Within r2SCAN meta-GGA, C substituting for Si at the (103)[010] symmetric tilt grain boundary in C11b WSi2 (most stable site, one solute atom per 1.00 nm²) is found to have a shortest C-Si distance from the solute of 1.81 Å, a shortest C-W distance from the solute of 2.33 Å, a Bader charge of the C solute of -2.48 e and a Voronoi volume of the C solute of 11.1 Å³.